HSE06 run on AgTlSe (space group Pnma) finished: calculated energy band gap = 1.18 eV
RS-DDH run on In5NP4 (space group I-4) finished: calculated energy band gap = 0.73 eV
HSE06 run on In₂AlN₂As (space group P3m1) finished: calculated energy band gap = 0.00 eV
MN12-SX run on calcite (calcium carbonate), +0.75% biaxial strain in the (10-10) plane finished: calculated energy band gap = 7.05 eV
HSE06 run on BaSrS₂O₈ (space group R3̄), at 5 GPa finished: calculated energy band gap = 8.29 eV
mBJ run on YScAs₂O₈ (space group I4̄m2) finished: calculated energy band gap = 5.18 eV
LDA run on B2 TiCo (space group Pm3̄m), +3% biaxial strain in the (110) plane, other dimensions held finished: calculated energy band gap = 0.00 eV [observed: unstrained TiCo (Pm-3m): band gap 0 eV (a metal, no gap)]
rVV10 run on ZrWS₂Te₂ (space group P3m1) finished: calculated energy band gap = 0.00 eV
TM run on CrHfWN₃ (space group P3m1), on the lattice of CrTiWN3 finished: calculated energy band gap = 0.00 eV
LDA run on TlGaAl₃As₅ (space group Imm2) finished: calculated energy band gap = 0.55 eV
TASK run on Al₃AsSb₂ (space group I4̄m2), +3% uniaxial strain along [001] finished: calculated energy band gap = 1.98 eV
HSE06 run on fergusonite LuNbO4 (space group C2/c), +2% biaxial strain in the (001) plane, other dimensions held finished: calculated energy band gap = 5.38 eV
MS0 run on Li₂TeIBr₅ (space group Cm), -1% uniaxial strain along [100] finished: calculated energy band gap = 2.35 eV
r2SCAN50 run on ZrSn₂S₄Se₂ (space group Cm), +0.75% biaxial strain in the (010) plane finished: calculated energy band gap = 3.31 eV
AM05 run on In₂GaAlO₆ (space group P6̄m2), at 5 GPa finished: calculated energy band gap = 1.98 eV
r2SCAN0+SOC run on Sn4STe3 (space group R-3m), +2% uniaxial strain along [11-20], other dimensions held (remark: doubtful: the cells may be in different spin or electronic states, so their differences needn't come from the stated change) finished: calculated energy band gap = 0.48 eV
DD-r2SCANH run on In₃AlO₆ (space group P6̄m2), -0.8% uniaxial strain along [11-20] finished: calculated energy band gap = 3.62 eV
HSE06 run on Ti₃Ir₂CuGaAl₂ (space group Amm2) finished: calculated energy band gap = 0.00 eV
GW (G0W0 from r2SCAN) run on germylrubidium (space group R3m) finished: calculated energy band gap = 3.28 eV
DD-PBE0 run on Ti₂Ru₃P₂ (space group R3m) finished: calculated energy band gap = 0.56 eV
TASK run on barium metatantalate (space group P3̄1m), +0.8% biaxial strain in the (0001) plane finished: calculated energy band gap = 5.19 eV [observed: unstrained BaTa2O6 (orthorhombic): band gap 4.1 eV]
r2SCAN0 run on MgAg2SnS4 (space group P-42m) finished: calculated energy band gap = 2.63 eV
r2SCAN run on MoPd (space group Pmma) finished: calculated energy band gap = 0.00 eV
ωB97X run on Mg₂Cd₂HgTe₅ (space group Imm2), +1.6% biaxial strain in the (100) plane (remark: doubtful: the k-mesh, or the interpolation on it, may be too coarse) finished: calculated energy band gap = 6.27 eV
PBEsol run on SnPb₂SiO₈ (space group Immm), on the lattice of SnGe2SiO8 finished: calculated energy band gap = 1.79 eV
r2SCAN run on TiIrGeSi (space group Cmmm), on the lattice of RuIrGeSi finished: calculated energy band gap = 0.00 eV
DD-r2SCANH run on SrCaAsCl (space group R3m) finished: calculated energy band gap = 2.58 eV
optB88-vdW run on Cd₅S₃SeTe (space group R3m) finished: calculated energy band gap = 0.00 eV
HSE06 run on IrRuGe₄ (space group P4/mmm) finished: calculated energy band gap = 0.00 eV
HSE06 run on Ca₂PtRh₃ (space group R3̄m) finished: calculated energy band gap = 0.00 eV
HSE06 run on Ba₂Au₂Sn (space group Immm), +1.5% biaxial strain in the (100) plane finished: calculated energy band gap = 0.00 eV
CAM-B3LYP run on PbCdSnSe₃ (space group P3m1) finished: calculated energy band gap = 2.83 eV